| Compound | System | Method | Remark | Result |
|---|---|---|---|---|
| clean RuAl(110) | surface Ru atom (bonded to H, 6 Al and 4 Ru; level with the adsorbate-free surface's top heavy atom) beside intact adsorbed dicobalt hexacarbonyl tert-butylacetylene, coverage = 1.00/nm2 | RPBE ΔSCF on r2SCAN+rVV10 geometries | its lab check passed, but had no case like this; partly dissociated, with a bond stretched by over 18%; at best metastable, as a reacted form is lower | E$_{B}$(Ru 3d5/2) − E$_{B}$(substrate Ru 3d5/2) -0.10 eV |
| clean Co(0001) surface | Ru atom (bonded to 8 C, and to 3 Co of the surface) of intact adsorbed (benzene)(1,3-cyclohexadiene)ruthenium, coverage = 1.19/nm2 | PBEsol ΔSCF on r2SCAN+rVV10 geometries | not checked against measurements; partly dissociated, with a bond stretched by over 18%; less sure for a transition metal in a compound | core-level Ru 3d5/2 binding-energy shift (relative to Ru bonded to 10 C in gaseous Ru(C6H6)(chd), after adding the adsorbate-free surface's work function) -0.36 eV |